Th6PtC4 (space group C2/m) by r2SCAN+rVV10 -> magnetic moment 0.00 μB per atom
LiTi2S4 (space group C2/m) by r2SCAN meta-GGA -> magnetic moment 0.00 μB per atom
face-centered cubic praseodymium by r2SCAN+rVV10 (remark: 4f moments left out) -> magnetic moment 0.00 μB per atom
LaPdSn (space group Pnma) by MS2 -> magnetic moment 0.00 μB per atom
Ge3AsTe6 (space group P2_1/m) by r2SCAN+D4 -> magnetic moment 0.00 μB per atom
Al2BiS4 (space group P4/nnc) by r2SCAN meta-GGA -> magnetic moment 0.00 μB per atom
Mo3Cs2O10 (space group C2/c) by r2SCANh -> magnetic moment 0.00 μB per atom
Li2BaMgP2O8 (space group P-3) by r2SCAN meta-GGA -> magnetic moment 0.00 μB per atom
Cd2V2O7 (cadmium pyrovanadate) (space group C2/m) by HSE06 hybrid DFT -> magnetic moment 0.00 μB per atom
Al2Zn5S8 (space group I-4m2) by r2SCAN+rVV10 -> magnetic moment 0.00 μB per atom
Sc3AgO (space group I4/mcm) by r2SCAN meta-GGA -> magnetic moment 0.00 μB per atom
monoclinic copper germanium sulfide (space group Cc) by r2SCANh -> magnetic moment 0.00 μB per atom
IrBiBa2O6 (space group R-3) by r2SCAN meta-GGA -> magnetic moment 0.00 μB per atom
ThSbTe (space group P4/nmm) by r2SCAN+rVV10 -> magnetic moment 0.00 μB per atom
RuTcZr2 (space group Fm-3m) by r2SCAN meta-GGA -> magnetic moment 0.00 μB per atom
ZnNa2GeO4 (space group P2/m) by r2SCAN meta-GGA -> magnetic moment 0.00 μB per atom